DFT results

Within r2SCAN+rVV10, butyltrihydroxysilane adsorbed on NH2/NH-terminated amorphous Si3N4 (4.3 NH2/nm², 4.3 NH/nm²) (cell footprint 1.16 nm²) (remark: one patch of a glass that a learned potential made; the slab has a lower form) is found to have a shortest distance from the molecule's H to the surface's N of 1.81 Å, a shortest distance from the molecule's O to the surface's H of 2.09 Å, a Δd_max(O–H)/d_0 upon adsorption of 4 % and a Bader net charge of the adsorbate of -0.10 e.